{"formula": "orthorhombic NiSc₃C₄ (100) surface", "sg": "Immm, no. 71", "case": "top layer NiSc3C4, then NiSc3C4", "xc": "r²SCAN", "Δz of surface Ni (positive away from the slab center) [Å]": -0.17, "Δz of surface Sc (positive away from the slab center) [Å]": -0.03, "Δz of surface C (positive away from the slab center) [Å]": -0.20}
{"formula": "La2Ni2In", "sg": "P4/mbm", "case": "(201) surface, ending in Ni over La", "xc": "r²SCAN", "Δz of surface Ni (positive away from the slab center) [Å]": -0.51}
{"formula": "orthorhombic IrAlO₄ (100) surface", "sg": "Cmmm, no. 65", "case": "top layer O, then AlIrO₂", "xc": "r²SCAN", "Δz of surface O (positive away from the slab center) [Å]": 0.07}
{"formula": "Fe3NiN", "sg": "Pm-3m", "case": "(111) surface, ending in half a plane of N over Fe3Ni", "xc": "r²SCAN", "Δz of surface N (positive away from the slab center) [Å]": 0.05}